Computed values

[r2SCAN+rVV10] a free-standing (111) film of 6 cation layers cut from polar orthorhombic (Pca21) Hf0.5Zr0.5O2, polar axis c, Hf and Zr in alternate planes, 1×2 cell, with 2 × (OH⁻ added on the positive face and H⁺ added on the negative face), doped with 1 Si for Hf per 91 Å² cell, dopants in the middle layers (remark: not checked against measurements): mean effective coordination number (ECoN) of Si = 4.5, average length of the bonds formed by silicon = 1.757 Å, mean Si Bader charge = 3.18 e, bond-vector change averaged over bonds far from the dopants = 0.02 Å